LaYNb2O8 in P2, +0.75% biaxial strain in the (100) plane by DFT-r2SCAN => effective mass of electrons 1.94 m0